First-principles data

HSE06 predicts that Y on Ta's site in ferroelectric LiTaO3 (R3c) has a closest yttrium–oxygen distance, charge state +4 of 2.09 Å, an off-centre displacement of the Y atom at charge +4 of 0.32 Å, a closest yttrium–oxygen distance, charge state +3 of 2.08 Å, an off-centre displacement of the Y atom at charge +3 of 0.13 Å, a closest yttrium–oxygen distance, charge state +2 of 2.09 Å and an off-centre displacement of the Y atom at charge +2 of 0.10 Å.